Within r2SCAN, an O atom (bonded to 4 In; 3.12 Å from the defect) at an O vacancy holding one H (charge +1; as H on metal; the missing O was bonded to 2 In and 1 Ga; nearest metals In at 1.9 Å, Ga at 2.0 Å, In at 2.5 Å, In at 3.4 Å and In at 3.4 Å) in amorphous In-Ga oxide (In:Ga = 2:1) (remark: not checked against measurements; a learned potential made the glass; without the cell's charged background, about 0.2 eV higher per unit of positive charge; with the core hole its sign may differ) is found to have an O 1s XPS binding energy shift (initial-state approximation) referenced to the mean of all O sites in the defect-free film of 0.53 eV and an initial-state O 1s core-level shift (CLS) from the same atom's binding energy in the pristine structure of 0.06 eV.
One impact of a neutral 50 eV Kr atom on fluorinated monoclinic HfO2(-111), with 18.3 F per nm² (incident along the normal, aimed at a point 0.1 Å from the highest Hf atom, on a line that passes 0.54 Å from F 1.8 Å above the top and 0.10 Å from Hf at the top, slab at 0 K) was studied in r²SCAN molecular dynamics (remark: one trajectory, not a mean), where its maximum recoil energy of any F target atom equals 19.83 eV.
An O atom (bonded to 3 Ga; 3.46 Å from the defect) at an O vacancy (charge +2; the missing O was bonded to 3 Ga; nearest metals Ga at 2.1 Å, Ga at 2.5 Å, Ga at 2.8 Å, Ga at 3.1 Å and Ga at 3.2 Å) in amorphous InGaO_x (In/Ga = 1/5) was studied in r2SCAN (remark: such values missed their lab check; a learned potential made the glass), where its C_Q(¹⁷O) equals 5.05 MHz and its electric-field-gradient (EFG) asymmetry η equals 0.24.
Ir on Ti's site in rutile TiO2 (space group P42/mnm) (charge +1, spin 1, about D2h symmetry, nucleus: O with 3 Ti at 1.88 to 1.99 Å, 5.39 Å from the atom with the most spin, mean of 4 alike) was studied in DD-PBE0 on HSE06 geometries (remark: the sign means little, as η is near 1), where its e²qQ/h for ¹⁷O equals 1.50 MHz.
Within r2SCAN, a Zn atom (bonded to 4 O; 2.37 Å from the defect) at interstitial H (charge -1; as a hydroxyl; nearest metals Zn at 2.4 Å, Ga at 2.4 Å, Ga at 2.4 Å, Zn at 2.5 Å and Ga at 2.6 Å) in amorphous Ga-Zn oxide (Ga:Zn = 2:1) (remark: not checked against measurements; a learned potential made the glass; metals trap two of the electrons; includes a lasting rearrangement of the glass; without the cell's charged background, about 0.2 eV higher per unit of positive charge; with the core hole its sign may differ) is found to have a Zn 1s XPS binding energy shift (initial-state approximation) referenced to the mean of all Zn sites in the defect-free film of 0.33 eV and an initial-state Zn 1s core-level shift (CLS) from the same atom's binding energy in the pristine structure of 0.91 eV.
Within r²SCAN+rVV10, ZrO2 in the tetragonal P42/nmc structure with Y replacing 3.12% of the cations and Cl replacing 1.56% of the anions (fully relaxed, single Zr31YO63Cl SQS) (remark: the tetragonal cell is distorted, and is tetragonal only on average; the cell is held, and may deform if free) is found to have an ω_eff of the polar phonons of 203 1/cm.
Within HSE06, Al on Hf's site next to Sc on Hf's site in HfZrO4 (space group Pc) (polar orthorhombic phase, Hf and Zr in alternate (001) planes, charge -1, spin 1/2, about C1 symmetry, nucleus: Hf with 7 O at 2.05 to 2.25 Å, 3.65 Å from the atom with the most spin) (remark: this charge is never the stable one; the isotropic part lacks core polarization) is found to have a ¹⁷⁷Hf HFC principal value Aii (lowest in magnitude) of -5.81 MHz, a ¹⁷⁷Hf principal hyperfine coupling constant (middle by magnitude) of -6.52 MHz and a largest-magnitude principal value of the ¹⁷⁷Hf hyperfine tensor of -6.59 MHz.
Within ωB97M-V//ωB97X-D3(BJ), the gas-phase protolysis Nb(OH)2F3 + H2O → Nb(OH)3F2 + HF is found to have an Eckart tunneling coefficient of the highest-lying transition state at 100 °C of 1, an Eckart tunneling coefficient of the highest-lying transition state at 200 °C of 1, an Eckart tunneling coefficient of the highest-lying transition state at 300 °C of 1 and an Eckart tunneling coefficient of the highest-lying transition state at 400 °C of 1.
an N vacancy with added H near the interface of Si3N4 on the polar faces of Al0.25Ga0.75N (1.4 Å deep in a-Si3N4 on N-face Al0.25Ga0.75N (000-1), interface 2) was studied in r2SCAN (remark: one site in one model; the passivant doesn't stay bonded at the defect; its depth differs with its charge; not checked against measurements), where its reaction energy ΔE of passivation by atom exchange with H2 molecules, for a Fermi level in the middle of the Al0.25Ga0.75N band gap (ΔE < 0 if exothermic) equals -1.49 eV.
Within HSE06 on r²SCAN geometries, an In atom (bonded to 4 O and 1 H; to 6 O without the defect; 1.92 Å from the defect) at interstitial H (charge -1; as H on metal; nearest metals In at 1.9 Å, In at 1.9 Å, In at 2.5 Å, In at 3.1 Å and In at 3.4 Å) in amorphous In-Zn oxide (In:Zn = 2:1) (remark: such values missed their lab check, which had only other elements; a learned potential made the glass; the structure isn't a minimum in HSE06; usually not the lowest form at this charge; includes a lasting rearrangement of the glass) is found to have a ¹¹⁵In quadrupolar coupling constant C_Q of 228 MHz.
Mo(C6H6)(CO)3 adsorbed on Mo(110) precovered with 1.7 C6H6 per nm² (1.75 nm² cell) was studied in rev-vdW-DF2, where its net adsorbate charge (Bader partitioning of the electron density) equals -2.99 e, its ΔΦ (after minus before adsorption) equals -0.35 eV and its upper end of the adsorbate's harmonic vibrational spectrum equals 3114 1/cm.
Within HSE06, O2 as a molecular interstitial in an amorphous oxide with cation composition In:Zn = 1:1 (at a site beside a void where it rests at charge 0 as a triplet O2 molecule, with O bonded to In at 2.58 Å, and O bonded to Zn at 2.19 Å, Fermi level at the conduction band minimum, against O2 gas) (remark: a learned potential made the glass; not checked against measurements, and a related check on crystals missed; without dispersion; one site in one model; includes a lasting rearrangement of the glass) is found to have an E_f (q = -1) of 1.06 eV.